a lone Cu adatom at an A-type step edge on the Cu(111) surface was studied in transition-state theory on RPBE with r2SCAN+rVV10's prefactor (remark: the same calculation in r2SCAN+rVV10 missed its lab check on barriers; the prefactor is assumed, and may be tenfold off), where its rate per path of descending the step by exchange (25 °C) equals 300000 s⁻¹, its rate per path of descending the step by exchange (100 °C) equals 7.1e+06 s⁻¹, its rate per path of descending the step by exchange (250 °C) equals 2.6e+08 s⁻¹ and its rate per path of descending the step by exchange (400 °C) equals 1.9e+09 s⁻¹.
a single Ir adatom at a triangular-microfacet step edge (B step) on the (111) face of Rh was studied in transition-state theory on PBEsol (remark: the same calculation in r2SCAN+rVV10 missed its lab check on barriers; the adatom is metastable, as it's lower once it enters or rearranges the surface; the prefactor is assumed, and may be tenfold off; only a scale, as the barrier is under 3 kT), where its rate per path of descending the step by exchange (100 °C) equals 1.4e+11 s⁻¹, its rate per path of descending the step by exchange (250 °C) equals 3e+11 s⁻¹ and its rate per path of descending the step by exchange (400 °C) equals 4.6e+11 s⁻¹.